GaN(0001), with three Cl for every four top Ga atoms, one impact of a neutral 25 eV Xe atom, incident along the normal, on a line that passes 1.42 Å from Cl 1.8 Å above the top and 0.16 Å from Ga 0.1 Å below the top, slab at 0 K; r2SCAN molecular dynamics (remark: not checked against measurements; one trajectory, not a mean); post-relaxation number of broken bonds between the remaining slab atoms 6; post-relaxation number of new bonds between the remaining slab atoms 8